| compound | system | functional | remark | harmonic vibrational frequency (intensity-weighted average) [cm^-1] |
|---|---|---|---|---|
| α-cristobalite SiO2(101) with 4.9 single silanols per nm² | band of the antisymmetric N-C stretch of CH3 bonded to N (mixed with the rock of CH3 bonded to N; 3 modes per cell) at the reacting site after the step O-H* + Mo(NMe2)4 → O-Mo(NMe2)3* + HNMe2, 1.6 nm² cell | GGA-PBEsol | such values missed their lab check in r2SCAN+rVV10; the product may have lower forms | 1156 |